Simulation summary

Calculations on wurtzite Al$_{0.67}$Sc$_{0.33}$N co-doped with Hf on 8.33% of cation sites and C on 8.33% of anion sites (stress-free, single Al$_{28}$Sc$_{16}$Hf$_{4}$C$_{4}$N$_{44}$ special quasirandom structure, lowest-barrier path found without constraints for polarization reversal in 48 formula units) with r²SCAN+rVV10 (remark: not checked against measurements) yield an energy barrier for polarization reversal of 48.1 meV per formula unit.

With r²SCAN, we obtain for an In atom (bonded to 5 O at 2.05 to 2.32 Å) in amorphous indium zinc oxide with an atomic In:Zn ratio of 1:3 (quenched sample no. 7, free of defects) (remark: such values missed their lab check, which had only other elements; a learned potential made the glass) a ¹¹⁵In NMR quadrupolar coupling parameter C_Q of -198 MHz and a quadrupolar asymmetry parameter η$_{Q}$ of 0.48.

Calculations on the reaction Sc(acac)3* → Sc(CH3C(O)CHC(CH2)O)(acac)2* + H* on Al/Sc-terminated Al3Sc(111) precovered with 15.3 Al per nm² (2.03 nm² cell, acac: acetylacetonate) with harmonic transition-state theory on RPBE//rev-vdW-DF2 (remark: the surface itself rearranges; an adsorbed state may be short-lived; the layer rearranges into a higher form than its reference, and a lower one may exist; may be too fast, as any rise to the separated fragments isn't counted; the reactant is unbound in this method, so this means little) yield a log10(k$_{f}$/s⁻¹) at 200 °C of -0.7, a log10(k$_{f}$/s⁻¹) at 300 °C of 1.7 and a log10(k$_{f}$/s⁻¹) at 400 °C of 3.4.

With rev-vdW-DF2, we obtain for the fragmentation of surface-bound Mo(NH)(PF$_3$)$_3$ into surface-bound Mo(NH)(PF$_3$)$_2$ and PF$_3$ on the (001) face of beta-Mo$_2$N terminated by molybdenum and nitrogen (remark: this method missed its lab check; only an estimate, as no saddle converged) an activation energy from the adsorbed reactant of 0.01 eV.

Calculations on the reaction SiH2I2* → SiHI2* + H* on Si-terminated tetragonal MoSi2(112) precovered with 3.6 (Cp) per nm² (1.65 nm² cell) with rev-vdW-DF2 (remark: not checked against measurements; the layer rearranges into a higher form than its reference, and a lower one may exist; the search may have missed a lower arrangement of the layer) yield a surface reaction energy ΔE, each adsorbate in its own cell of 0.15 eV.

With PBEsol on r²SCAN geometries, we obtain for Cu at the Ru position in RuSi in Pm$\bar{3}$m (rich limits from the elemental reference phases or the onset of spontaneous vacancy formation, neglecting secondary compound phases) (remark: not checked against measurements) a dissolution energy of Cu from bulk Cu (Ru-rich) of 1.97 eV and a dissolution energy of Cu from bulk Cu (Si-rich) of 1.05 eV.

Calculations on a substrate-free Hf$_{0.5}$Zr$_{0.5}$O$_{2}$ film 8 cation layers thick, cut parallel to the (100) plane of the tetragonal P42/nmc crystal (indexing cell: 3.6 × 3.6 × 5.2 Å, cation order: alternating Hf/Zr planes, HF coverage: 3 per 37 Å² cell on each face) with r²SCAN+rVV10 (remark: not checked against measurements; the bare film is only metastable; it may have no barrier to the lower form; sensitive to the arrangement of H; only metastable) yield a change in ionization potential relative to the bare film (from the bulk VBM, averaged over both surfaces) of 0.41 eV.

With r²SCAN+rVV10, we obtain for polar orthorhombic (Pca21) HfO$_{2}$ with La on 6.25% of the cation sites and compensating vacancies on 1.56% of the O sites, with the dopants filling adjacent cation planes in turn, normal to the polar phase's b axis (unstrained Hf$_{30}$La$_{2}$O$_{63}$ supercell) an ECN of La of 6.8, a mean bond length of lanthanum atoms of 2.401 Å, an ECN of Hf of 6.6, a mean bond length of hafnium atoms of 2.129 Å, an ECN of O of 3.3 and a mean bond length of oxygen atoms of 2.134 Å.

With HSE06 ΔSCF on r²SCAN+rVV10 geometries, we obtain for a Zr atom (in C4H11N2Zr; bonded to 2 N and C, and to 2 O of the surface) of the adsorbed product of the step O-Zr(NMe2)3* → O-Zr(NMe2)(NMeCH2)* + HNMe2 (earlier: Zr(NMe2)4 binds at O-H and loses NMe2 as HNMe2) on hydroxylated m-ZrO$_{2}$($\bar{1}$11) at a bridging OH coverage of 4.5 nm⁻² (adsorbed at an areal density of 0.75/nm²) (remark: not checked against measurements; the product may have lower forms; less sure for a transition metal in a compound) a Zr 3d5/2 XPS binding-energy shift relative to Zr bonded to 4 N in gas-phase tetrakis(dimethylamino)zirconium of -0.25 eV.

Calculations on the I adatom on the (111) surface of Cu in Fm$\bar{3}$m (I in an fcc hollow at the {100}-microfaceted (A) step of unreconstructed (557), coordinated to 1 step-edge Cu and 2 terrace Cu, terrace width 12.4 Å, I spacing 7.6 Å along the step) with GGA-PBEsol yield a height relative to the unrelaxed step edge of 2.12 Å, a lateral position relative to the bulk-terminated step edge (lower-terrace side positive) of -1.25 Å and a d$_{min}$(I-Cu) of 2.56 Å.

With RPBE//r²SCAN+rVV10, we obtain for the etch step (*O)2SiF2 + HF(g) + NH3(g) → (*O)SiF3 + *OH + NH3(g) (HF breaking the Si-O back bond, with NH3 as the proton's relay; once the site has reacted with 1 HF) on OH-terminated a-SiO$_{2}$, 4.1 OH/nm² (1.45 nm² cell, Si site starting with 1.57 and 1.57 Å bonds to F and 1.61 and 1.61 Å bonds to O) (remark: r2SCAN+rVV10 missed its lab check on barriers; one patch of a glass that a learned potential made; one site of one small amorphous model; the surface is metastable, as it has a lower form) an E$_{a}$ from the adsorbed state of 0.92 eV, an E$_{TS}$ relative to the separated reactants of -0.01 eV and an energy barrier of the back reaction from the adsorbed products of 0.49 eV.

Calculations on one H$_{2}$O molecule on suspended, defect-free monolayer InSe (at the in-pore minimum) with r²SCAN+rVV10 (remark: an electronic state is unsure) yield an aperture widening (mean in-plane retreat of the nearest Se atoms from the guest) of -0.11 Å and an aperture widening (mean in-plane retreat of the nearest In atoms from the guest) of 0.28 Å.